| Formula | Symmetry | observed | Functional | Result |
|---|---|---|---|---|
| V2BO4 | Fd-3m | - | r2SCAN+U | density 4.97 g/cc; density of states at the Fermi level 0.10 per eV per atom |
| Cs2NaBF6 | Pc | - | DFT (r2SCAN) | density 3.96 g/cc; E_coh 4.49 eV per atom |
| arsenic triiodide | P212121 | AsI3 (D0_5, trigonal, R-3): formation enthalpy -58.2 kJ/mol (298 K) | r2SCAN+D4 | formation energy per atom -0.18 eV per atom |
| AuNa2P | Cmcm | - | DFT (PBE) | net magnetic moment μ 0.00 Bohr magnetons per atom |
| LiLuSn | F-43m | - | DFT (r2SCAN) | mean atomic volume 27.2 A^3/atom |
| Co4Fe8Ce | I4/mmm | - | DFT (r2SCAN) | density 8.07 g/cc; E_coh 4.69 eV per atom; density of states at the Fermi level 0.704 per eV per atom |
| RhKTe2 | R3m | - | DFT (r2SCAN) | mean atomic volume 28.3 A^3/atom |
| Pd2SeSCl2 | Cm | - | hybrid DFT (HSE06) | calculated lowest direct bandgap 2.47 eV |
| Mn2OS | I-42d | - | DFT (PBE) | maximum magnetic moment on an individual atom 3.52 Bohr magnetons; magnetization 0.00 T; energy of the lowest non-ferromagnetic order relative to the ferromagnetic state -405 meV per magnetic atom |
| SnSr4I4 | C2/m | - | DFT (r2SCAN) | net magnetic moment μ 0.00 Bohr magnetons per atom |
| Sr2SiS4 | Fd-3m | - | r2SCAN+rVV10 | net magnetic moment μ 0.00 Bohr magnetons per atom |
| LiGaI4 | P21/c | - | HSE06+D3 | calculated bandgap 3.29 eV |